Relaxed structures from a DFT study of Co at the coincidence interface of Cu(111) with Mo(110)

They can include metastable forms and reference structures, such as a clean host or a free molecule. Learned potentials proposed many of the starting structures, and made any amorphous part.

A slab (CoCu119Mo64, net moment 1.9 μB), relaxed in r2SCAN with the first 36 atoms held:
184
Lattice="0 8.7579 0 -12.641 0 0 0 0 32.21" pbc="T T F"
Mo -4.735 0.002 13.129
Mo -11.056 0.123 13.102
Mo -7.895 0.065 13.141
Mo -1.576 0.065 13.141
Mo -6.315 2.21 13.139
Mo -3.156 2.21 13.139
Mo -12.635 2.297 13.116
Mo -9.477 2.297 13.116
Mo -7.895 4.444 13.141
Mo -4.735 4.381 13.129
Mo -1.576 4.444 13.141
Mo -11.056 4.502 13.102
Mo -6.315 6.589 13.139
Mo -3.156 6.589 13.139
Mo -12.635 6.676 13.116
Mo -9.477 6.676 13.116
Cu -11.056 3.079 15.319
Cu -11.056 7.458 15.319
Cu -12.337 0.943 15.353
Cu -9.775 0.943 15.353
Cu -7.267 1.236 15.44
Cu -2.204 1.236 15.44
Cu -4.735 1.408 15.365
Cu -8.517 3.266 15.421
Cu -0.954 3.266 15.421
Cu -6.01 3.55 15.396
Cu -3.46 3.55 15.396
Cu -12.337 5.322 15.353
Cu -9.775 5.322 15.353
Cu -7.267 5.615 15.44
Cu -2.204 5.615 15.44
Cu -4.735 5.787 15.365
Cu -8.517 7.645 15.421
Cu -0.954 7.645 15.421
Cu -6.01 7.929 15.396
Cu -3.46 7.929 15.396
Mo -12.637 0.073 6.493
Mo -9.474 0.073 6.493
Mo -6.315 0.058 6.5
Mo -3.156 0.058 6.5
Mo -4.736 2.245 6.501
Mo -11.056 2.265 6.492
Mo -7.895 2.255 6.497
Mo -1.576 2.255 6.497
Mo -6.316 4.437 6.5
Mo -3.156 4.437 6.499
Mo -12.637 4.452 6.494
Mo -9.474 4.452 6.493
Mo -11.055 6.644 6.492
Mo -7.894 6.634 6.497
Mo -4.735 6.623 6.502
Mo -1.576 6.634 6.497
Mo -11.057 0.076 8.648
Mo -11.056 4.455 8.648
Mo -7.895 0.066 8.656
Mo -4.735 0.055 8.659
Mo -1.576 0.066 8.655
Mo -6.314 2.248 8.659
Mo -3.155 2.248 8.659
Mo -12.637 2.263 8.65
Mo -9.475 2.262 8.651
Mo -7.895 4.444 8.656
Mo -4.735 4.434 8.659
Mo -1.576 4.444 8.656
Mo -12.637 6.642 8.65
Mo -9.475 6.642 8.651
Mo -6.315 6.626 8.659
Mo -3.155 6.626 8.659
Mo -6.316 0.047 10.911
Mo -3.155 0.046 10.912
Mo -12.638 0.084 10.9
Mo -9.474 0.084 10.899
Mo -4.735 2.228 10.911
Mo -11.056 2.281 10.895
Mo -7.895 2.255 10.908
Mo -1.576 2.255 10.908
Mo -6.315 4.425 10.911
Mo -3.155 4.425 10.912
Mo -12.637 4.463 10.9
Mo -9.474 4.463 10.899
Mo -7.894 6.634 10.909
Mo -4.735 6.607 10.911
Mo -1.576 6.634 10.909
Mo -11.056 6.66 10.894
Cu -11.055 0.358 17.431
Cu -12.325 2.562 17.447
Cu -9.786 2.563 17.448
Cu -11.056 4.737 17.431
Cu -12.325 6.942 17.447
Cu -9.785 6.942 17.447
Cu -8.51 0.42 17.477
Cu -0.959 0.419 17.477
Cu -5.981 0.511 17.495
Cu -3.487 0.511 17.495
Cu -7.238 2.664 17.5
Cu -4.734 2.713 17.484
Cu -2.23 2.663 17.5
Cu -8.51 4.799 17.477
Cu -0.959 4.797 17.476
Cu -5.981 4.891 17.495
Cu -3.487 4.89 17.496
Cu -7.237 7.043 17.5
Cu -2.231 7.042 17.5
Cu -4.734 7.092 17.483
Cu -11.055 1.868 19.505
Cu -8.52 1.895 19.534
Cu -0.948 1.893 19.532
Cu -12.32 4.065 19.511
Cu -9.789 4.066 19.512
Cu -11.054 6.248 19.505
Cu -8.52 6.274 19.532
Cu -0.948 6.272 19.531
Cu -12.321 8.444 19.511
Cu -9.788 8.445 19.512
Cu -5.991 1.923 19.563
Cu -3.478 1.922 19.562
Cu -7.254 4.103 19.554
Cu -4.734 4.115 19.563
Cu -2.215 4.101 19.552
Cu -5.99 6.302 19.564
Cu -3.478 6.301 19.563
Cu -7.254 8.483 19.555
Cu -4.734 8.493 19.563
Cu -2.215 8.481 19.554
Cu -12.319 1.156 21.581
Cu -9.79 1.157 21.583
Cu -7.26 1.176 21.617
Cu -4.735 1.18 21.629
Cu -2.209 1.174 21.613
Cu -11.055 3.343 21.576
Cu -8.527 3.356 21.597
Cu -5.998 3.369 21.626
Cu -3.472 3.368 21.624
Cu -0.941 3.354 21.594
Cu -12.318 5.536 21.58
Cu -9.791 5.537 21.582
Cu -7.263 5.555 21.613
Cu -4.735 5.556 21.629
Cu -2.206 5.553 21.61
Cu -11.055 7.722 21.576
Cu -8.527 7.736 21.598
Cu -5.998 7.747 21.625
Cu -3.472 7.746 21.622
Cu -0.942 7.734 21.594
Cu -11.053 0.421 23.639
Cu -12.315 2.612 23.642
Cu -9.79 2.613 23.643
Cu -11.053 4.801 23.637
Cu -12.316 6.991 23.642
Cu -9.79 6.992 23.644
Cu -8.527 0.428 23.656
Cu -5.999 0.433 23.681
Cu -3.467 0.433 23.679
Cu -0.938 0.426 23.654
Cu -7.264 2.622 23.671
Co -4.732 2.626 23.699
Cu -2.2 2.621 23.669
Cu -8.528 4.808 23.655
Cu -5.999 4.817 23.681
Cu -3.466 4.816 23.679
Cu -0.937 4.806 23.652
Cu -7.263 7.002 23.669
Cu -4.733 7.004 23.681
Cu -2.202 7 23.666
Cu -11.05 1.882 25.684
Cu -8.53 1.883 25.702
Cu -6.001 1.889 25.725
Cu -3.459 1.888 25.723
Cu -0.929 1.883 25.698
Cu -12.312 4.071 25.686
Cu -9.789 4.072 25.688
Cu -7.264 4.079 25.708
Cu -4.729 4.087 25.727
Cu -2.195 4.078 25.704
Cu -11.05 6.259 25.684
Cu -8.527 6.264 25.699
Cu -5.997 6.273 25.721
Cu -3.462 6.273 25.718
Cu -0.932 6.263 25.695
Cu -12.311 8.45 25.688
Cu -9.789 8.45 25.69
Cu -7.266 8.456 25.714
Cu -4.73 8.458 25.719
Cu -2.194 8.455 25.71

A slab (CoCu119Mo64, net moment 1.9 μB), relaxed in r2SCAN with the first 36 atoms held:
184
Lattice="0 8.7579 0 -12.641 0 0 0 0 32.21" pbc="T T F"
Mo -4.735 0.002 13.129
Mo -11.056 0.123 13.102
Mo -7.895 0.065 13.141
Mo -1.576 0.065 13.141
Mo -6.315 2.21 13.139
Mo -3.156 2.21 13.139
Mo -12.635 2.297 13.116
Mo -9.477 2.297 13.116
Mo -7.895 4.444 13.141
Mo -4.735 4.381 13.129
Mo -1.576 4.444 13.141
Mo -11.056 4.502 13.102
Mo -6.315 6.589 13.139
Mo -3.156 6.589 13.139
Mo -12.635 6.676 13.116
Mo -9.477 6.676 13.116
Cu -11.056 3.079 15.319
Cu -11.056 7.458 15.319
Cu -12.337 0.943 15.353
Cu -9.775 0.943 15.353
Cu -7.267 1.236 15.44
Cu -2.204 1.236 15.44
Cu -4.735 1.408 15.365
Cu -8.517 3.266 15.421
Cu -0.954 3.266 15.421
Cu -6.01 3.55 15.396
Cu -3.46 3.55 15.396
Cu -12.337 5.322 15.353
Cu -9.775 5.322 15.353
Cu -7.267 5.615 15.44
Cu -2.204 5.615 15.44
Cu -4.735 5.787 15.365
Cu -8.517 7.645 15.421
Cu -0.954 7.645 15.421
Cu -6.01 7.929 15.396
Cu -3.46 7.929 15.396
Mo -12.636 0.073 6.493
Mo -9.473 0.073 6.493
Mo -6.315 0.058 6.5
Mo -3.156 0.059 6.5
Mo -4.736 2.245 6.501
Mo -11.056 2.266 6.492
Mo -7.895 2.255 6.497
Mo -1.576 2.255 6.497
Mo -6.316 4.437 6.5
Mo -3.156 4.437 6.499
Mo -12.637 4.452 6.493
Mo -9.474 4.452 6.493
Mo -11.055 6.645 6.492
Mo -7.894 6.634 6.497
Mo -4.735 6.624 6.502
Mo -1.576 6.634 6.497
Mo -11.057 0.076 8.648
Mo -11.056 4.456 8.648
Mo -7.894 0.066 8.656
Mo -4.735 0.055 8.659
Mo -1.576 0.066 8.655
Mo -6.314 2.248 8.659
Mo -3.155 2.248 8.658
Mo -12.637 2.263 8.65
Mo -9.475 2.262 8.65
Mo -7.895 4.444 8.656
Mo -4.735 4.434 8.659
Mo -1.576 4.445 8.656
Mo -12.637 6.642 8.65
Mo -9.475 6.642 8.651
Mo -6.315 6.627 8.658
Mo -3.155 6.627 8.658
Mo -6.316 0.046 10.911
Mo -3.155 0.046 10.912
Mo -12.638 0.084 10.9
Mo -9.474 0.084 10.899
Mo -4.735 2.228 10.911
Mo -11.056 2.281 10.895
Mo -7.895 2.255 10.908
Mo -1.576 2.255 10.908
Mo -6.315 4.426 10.911
Mo -3.155 4.425 10.912
Mo -12.637 4.463 10.899
Mo -9.474 4.463 10.899
Mo -7.894 6.634 10.909
Mo -4.735 6.607 10.911
Mo -1.576 6.634 10.908
Mo -11.056 6.66 10.894
Cu -11.056 0.358 17.431
Cu -12.325 2.562 17.446
Cu -9.786 2.563 17.447
Cu -11.056 4.737 17.431
Cu -12.325 6.942 17.447
Cu -9.786 6.942 17.447
Cu -8.51 0.42 17.477
Cu -0.959 0.418 17.476
Cu -5.981 0.511 17.495
Cu -3.487 0.511 17.496
Cu -7.238 2.664 17.5
Cu -4.734 2.713 17.484
Cu -2.231 2.663 17.499
Cu -8.509 4.799 17.476
Cu -0.959 4.796 17.476
Cu -5.981 4.891 17.495
Cu -3.487 4.89 17.496
Cu -7.238 7.043 17.5
Cu -2.231 7.042 17.5
Cu -4.734 7.092 17.484
Cu -11.055 1.868 19.505
Cu -8.52 1.895 19.532
Cu -0.949 1.892 19.53
Cu -12.321 4.064 19.512
Cu -9.787 4.066 19.51
Cu -11.055 6.247 19.506
Cu -8.521 6.274 19.533
Cu -0.948 6.269 19.53
Cu -12.322 8.443 19.512
Cu -9.789 8.444 19.513
Cu -5.991 1.924 19.564
Cu -3.478 1.923 19.563
Cu -7.253 4.104 19.554
Cu -4.735 4.116 19.564
Cu -2.216 4.101 19.553
Cu -5.991 6.303 19.564
Cu -3.478 6.302 19.564
Cu -7.254 8.482 19.555
Cu -4.734 8.494 19.564
Cu -2.216 8.48 19.553
Cu -12.32 1.155 21.579
Cu -9.792 1.157 21.583
Cu -7.263 1.174 21.614
Cu -4.734 1.181 21.629
Cu -2.208 1.172 21.609
Cu -11.052 3.344 21.573
Cu -8.526 3.356 21.596
Cu -5.999 3.369 21.624
Cu -3.473 3.369 21.623
Cu -0.942 3.353 21.593
Cu -12.32 5.532 21.583
Cu -9.791 5.536 21.583
Cu -7.263 5.556 21.614
Cu -4.735 5.56 21.629
Cu -2.208 5.55 21.613
Cu -11.056 7.72 21.578
Cu -8.527 7.734 21.598
Cu -5.998 7.749 21.626
Cu -3.471 7.748 21.626
Cu -0.943 7.727 21.591
Cu -11.055 0.419 23.637
Cu -0.94 0.416 23.645
Cu -12.308 2.614 23.634
Cu -9.786 2.613 23.643
Cu -11.053 4.799 23.638
Cu -12.318 6.984 23.643
Cu -9.791 6.991 23.644
Cu -8.529 0.429 23.656
Cu -5.998 0.437 23.679
Cu -3.469 0.44 23.683
Cu -7.262 2.622 23.669
Cu -4.736 2.63 23.683
Cu -2.204 2.621 23.664
Cu -8.527 4.807 23.656
Cu -6.001 4.818 23.678
Cu -3.472 4.815 23.678
Cu -0.943 4.802 23.66
Cu -7.264 7.003 23.669
Cu -4.734 7.008 23.683
Cu -2.206 6.999 23.668
Cu -11.04 1.871 25.687
Cu -8.522 1.883 25.701
Cu -6.004 1.894 25.72
Cu -3.478 1.902 25.726
Co -0.934 1.884 25.658
Cu -12.315 4.064 25.692
Cu -9.791 4.063 25.691
Cu -7.266 4.08 25.711
Cu -4.742 4.088 25.721
Cu -2.213 4.086 25.716
Cu -11.046 6.251 25.683
Cu -8.527 6.26 25.699
Cu -5.999 6.275 25.719
Cu -3.47 6.277 25.716
Cu -0.935 6.264 25.699
Cu -12.3 8.442 25.689
Cu -9.782 8.445 25.689
Cu -7.262 8.456 25.711
Cu -4.731 8.468 25.722
Cu -2.195 8.462 25.712
